Compound  Space group  Theory  Result
AgSbTe2  P4/mmm  r2SCAN+rVV10  resistivity times mean free path along worst axis 25.4 ×10⁻¹⁶ Ω m²
hexagonal Ba$_2$Mg$_6$Si$_3$  P-62m, No. 189  DFT (r2SCAN)  volume 26 Å³ per atom
Ag6Cl12Ir  R-3  r2SCAN+rVV10  energy of formation -0.7 eV per atom
monoclinic C$_{12}$H$_{11}$ClO  Cc, No. 9  r2SCAN+rVV10  mean electron mass 2.50 electron masses
monoclinic Sc$_2$Mn$_3$Ru  C2/m, No. 12  DFT (r2SCAN)  elastic constant (C44) 61.7 GPa; elastic constant (C55) 61.8 GPa; elastic constant (C66) 45.2 GPa; elastic constant (C15) -14.1 GPa; elastic constant (C25) 11.9 GPa; elastic constant (C35) -0.7 GPa
KCu2AsBr6  R-3  r2SCAN+rVV10  nearest neighbours (Cu–Br) 2.34 Å; nearest neighbours (As–Br) 2.67 Å; nearest neighbours (K–Br) 3.19 Å
monoclinic Mg$_2$Ta$_2$VO$_8$  C2/c, No. 15  r2SCAN+U  electron mass (at 25° from the normal to the ab plane) 2.6 m_e; electron mass (at 25° from a) 3.9 m_e; electron mass (along b) 9.7 m_e
tetragonal TiNi$_4$Zn$_5$  P4/mmm, No. 123  DFT (r2SCAN)  resistivity times mean free path along worst axis 14.3 ×10⁻¹⁶ Ω m²